DFT results

SevenNet-0 (machine-learned potential) run on ZrWN2 (P3m1, No. 156) finished: min. optical phonon freq. at Γ (imag. as negative) = 33.62 cm⁻¹
PET-OMat-S (machine-learned potential) run on In3GaPSb2As (Pmm2, No. 25), -1% uniaxial strain along [001] finished: min. optical phonon freq. at Γ (imag. as negative) = 43.28 cm⁻¹